Simulation summary

Calculations on LaTiF7 (P21, No. 4) with r²SCAN yield a bulk modulus K of 41 GPa.